According to a mean-field microkinetic model on rev-vdW-DF2 (worse than guessing on published processes), plasma-free ALD of Mo metal on Mo(110) by successive pulses of MoCl<sub>4</sub>, CH<sub>3</sub>CH<sub>2</sub>I and H<sub>2</sub> (doses: 10 Pa for 2 s then 100 Pa for 10 s then 100 Pa for 10 s, with 5 s purges) (remark: this model missed its lab check; rests on which adsorbates are assumed to crowd each other; the precursor may go on decomposing, so the real window may end far lower; by-products leave only because the model's crowding weakens their binding; near this end, the outcome rests on a by-product's vapour pressure, which is very unsure) has a lowest temperature of the ALD window (scanned from 50 to 400 °C) of 375 °C.